Calculated properties

trigonal MgCdSe2 (P3m1); PBEsol+D3; formation energy -0.9 eV atom⁻¹
Sc2InS (R3m); PET-OMAD-S (machine-learned potential); formation energy -1.2 eV atom⁻¹
PbSn4ZnSe6 (P2/m); optB88-vdW; formation energy -0.5 eV atom⁻¹
orthorhombic copper zinc silicon selenide (Pmn21); BEEF-vdW (remark: doubtful: it includes the strain energy of another functional's geometry); formation energy -0.4 eV atom⁻¹
Ti4MnCu (P4/mmm); GGA-PBEsol; formation energy -0.1 eV atom⁻¹
trigonal Re3S2Se2Te2 (P3m1); optB88-vdW (remark: doubtful: it includes the strain energy of another functional's geometry); formation energy 0.0 eV atom⁻¹
Ag2CuIn9 (C2/m); GGA-PBEsol; formation energy 0.1 eV atom⁻¹
cubic MgNbFeAl (F-43m); GGA-PBEsol; formation energy -0.1 eV atom⁻¹